DFT results

compound & system & functional & remark & result \\
\hline
gaseous InClI & name: chloroiodoindium & r2SCAN-D4//ωB97X-D3(BJ) & not checked against measurements; probably a little low, as the bonds to iodine come out too short & vertical electron affinity 2.54 eV; anion vertical detachment energy 3.41 eV \\
gaseous RuI2(CO)4 & name: tetracarbonyldiiodoruthenium & B2GP-PLYP-D3(BJ)//ωB97X-D3(BJ) & not checked against measurements; probably a little low, as the bonds to iodine come out too short & vertical electron affinity 0.86 eV; anion vertical detachment energy (the anion is in loosely held pieces) 3.19 eV \\
gaseous FeCp(CO)2 & name: dicarbonyl(cyclopentadienyl)iron & r2SCAN-D4//ωB97X-D3(BJ) & not checked against measurements; the double hybrid and the other functionals disagree & vertical electron affinity 0.92 eV; adiabatic electron affinity 1.40 eV; anion vertical detachment energy 1.54 eV \\
gaseous MoCp2Br2 & name: dibromobis(cyclopentadienyl)molybdenum & B2GP-PLYP-D3(BJ)//ωB97X-D3(BJ) & not checked against measurements; an electronic state is unsure & vertical electron affinity 0.11 eV \\